DFT results

We ran MACE-MPA-0 (machine-learned potential) on orthorhombic Ce2Ru2Al (Cmce) and found that its volume per atom is 20.4 Å³/atom.